DFT results

Pb$_4$SnSTe$_4$ (#166)
functional: DFT (PBEsol)
remark: doubtful: the gap is so narrow that the bands may be inverted
hole mass (harmonic mean over directions): 0.102 m_e

Li$_4$Sr$_4$As$_3$P (#6), pressure: 1 GPa
functional: DFT (PBEsol)
hole mass (harmonic mean over directions): 0.304 m_e

Eu$_2$HgSeTe$_2$ (#139)
functional: HSE06 hybrid DFT
remark: doubtful: it relaxed to a cell whose proportions differ from the given one's by over 8%
largest spin moment on one atom: 6.927 μB

eriochalcite (H$_4$CuO$_2$Cl$_2$), pressure: 2.5 GPa
functional: r2SCAN+rVV10
remark: doubtful
hole mass (harmonic mean over directions): 3.473 m_e

Co$_4$Pd$_3$Ni (#71)
functional: EAM (force field)
lowest optical phonon at the zone centre (negative if imaginary): 113.1 cm⁻¹

PdIn (#12)
functional: r2SCAN meta-GGA
calculated band gap: 0.00 eV
observed: PdIn (B2, Pm-3m): band gap = 0 eV (a metal, no gap)

C$_6$Br$_4$O$_6$Ru$_2$ (#12), pressure: 4 GPa
functional: HSE06+D3
lattice constant a: 10.01 Å
lattice constant b: 7.041 Å
lattice constant c: 8.910 Å
density: 3.818 g/cm³
mean distance to the nearest neighbour: 1.528 Å
shortest distance from Br to its first shell of neighbours: 2.529 Å

Fe$_6$In$_2$SnSb (#187), constrained to the Pd$_6$In$_2$SnSb lattice
functional: r2SCAN meta-GGA
net moment: 1.62 μB per atom

NbPtS$_2$Se$_2$ (#6), pressure: 4 GPa
functional: r2SCAN+D3(BJ)
remark: doubtful
longest distance from Pt to its first shell of neighbours: 2.613 Å

AgCu$_2$VSe$_4$ (#111)
functional: MACE-MPA-0 (machine-learned potential)
lowest optical phonon at the zone centre (negative if imaginary): 41.99 cm⁻¹

Sr$_2$Ti$_2$O$_5$ (#47)
functional: DFT (PBEsol)
density of states within about 0.2 eV of the Fermi level: 0.350 states/eV per atom

Bi2Sn3Sb6 (R3m), at 1 GPa
functional: r2SCAN meta-GGA
volume: 30.3 Å³ per atom

cobalt phosphoselenide (#14)
functional: HSEsol
calculated band gap: 0.85 eV

mercurous fluoride (#139), pressure: 0.5 GPa
functional: HSE06+D3
lattice constant a: 3.714 Å
density: 9.646 g/cm³
change in volume: -1.665 %
observed: HgF (I4/mmm) at ambient pressure: density = 8.73 g/cm³ (given as specific gravity); HgF (calomel type (D3_1), I4/mmm) at ambient pressure: a = 3.66, c = 10.9 Å

FeB-type zirconium monogermanide, pressure: 8 GPa
functional: r2SCAN meta-GGA
density of states within about 0.2 eV of the Fermi level: 0.211 states/eV per atom

Hf$_2$Mn$_2$Zn (#71)
functional: LAK
calculated band gap: 0.00 eV

NpOSe (P4/nmm), +2.4% uniaxial strain along [100]
functional: HSE06 hybrid DFT
remark: doubtful: the cells may be in different spin or electronic states, so their differences needn't come from the stated change
net moment: 1.00 μB per atom

C2H5F6N2Bi (P21/c), on the lattice of C2H5F6N2Sb
functional: r2SCAN+D3(BJ)
mean electron mass: 1.90 electron masses

CaZn$_3$Se$_3$Te (#160)
functional: GW (G₀W₀@r2SCAN)
calculated smallest direct gap: 2.068 eV

D022 NbPd3 (I4/mmm), -2.4% biaxial strain in the (001) plane
functional: DFT-LDA
calculated band gap: 0.00 eV

Ni10HgAu (C2/m), +6.75% shear strain between [010] and [100]
functional: DFT (PBEsol)
net moment: 0.40 μB per atom

HfPd (#51)
functional: OFR2
density of states within about 0.4 eV of the Fermi level: 0.855 states/eV per atom

Ir$_3$Co$_5$ (#25)
functional: DFT (PBEsol)
remark: doubtful
density of states within about 0.2 eV of the Fermi level: 1.218 states/eV per atom

Rh$_2$Co$_3$ (#69)
functional: r2SCAN meta-GGA
net moment: 1.46 μB per atom